compound, space group, functional, result
LiZnBe₅BO₈, "P4̄2m, #111", r2SCAN, misfit strain for the best symmetry-preserving match to Ge(001) 0.6 %; MCIA on the germanium (001) substrate for mismatch up to 2% 16 Å²; misfit strain for the best simple symmetry-preserving match to Ge(001) 0.6 %; lattice mismatch strain with Ge(001) at the best simple match 0.6 %
strontium tetrafluoroborate, "P4̄n2, #118", r2SCAN, misfit strain for the best symmetry-preserving match to Ge(001) 5.0 %; misfit strain for the best simple symmetry-preserving match to Ge(001) 5.0 %; lattice mismatch strain with Ge(001) at the best simple match 5.0 %